Calculated properties

1. AgCo2Al3 (P4/mmm): PBEsol density of states within about 0.2 eV of the Fermi level 0.517 states/eV per atom, shear modulus (Hill average) 68.18 GPa, Young's modulus (Hill average) 177.8 GPa, elastic constant C11 262.4 GPa, elastic constant C12 91.91 GPa, elastic constant C13 128.6 GPa